DFT results

crystal; system; theory; remark; net Mo growth per cycle (100 °C) [atoms/nm²]
thermal ALD cycle MoOCl4 / purge / H2O / purge for Mo on Mo(321); doses: 10 Pa for 2 s then 100 Pa for 10 s, with 5 s purges; a mean-field microkinetic model on rev-vdW-DF2 (worse than guessing on published processes); "this model missed its lab check; every site acts as a step edge in the model; saturation is unsure, as dense layers rebuild the surface; no growth of Mo, with solid MoCl2 favoured; that may be false, as this functional puts deposition too far uphill; not yet steady"; 0.00